First-principles data

MACE-MPA-0 (machine-learned potential) predicts that YHf2TaO8 in I-4m2 has a V/N of 13.9 A^3/atom.

DFT (PBEsol) predicts that LiCuH in P4/mmm has a direction-averaged resistivity scaling figure of merit (ρ0λ) of 9.060 10⁻¹⁶ Ω m², a ρλ perpendicular to the c-axis of 8.149 10⁻¹⁶ Ω m², a ρλ along the c-axis of 11.67 10⁻¹⁶ Ω m², an isotropic Poisson ratio (VRH) of 0.294, a polycrystalline longitudinal sound velocity of 5.144 km/s and a polycrystalline transverse sound velocity of 2.778 km/s.

DFT (LDA) predicts that NbV3Se10 in P1 has a density of states within about 0.4 eV of the Fermi energy of 0.687 states/eV per atom.

DFT (r2SCAN) predicts that CaLaRhCo in Amm2 (remark: doubtful: it relaxed to a cell whose proportions differ from the given one's by over 8%) has a lowest optical-branch frequency at the BZ center (negative for an imaginary mode) of 73.47 cm-1.